{"compound": "Hf₂OS₃", "space_group": "P2₁/m, #11", "system": "carriers: electrons", "method": "HSE", "limited electron density-of-states effective mass (HSE06) [m_e]": 0.78}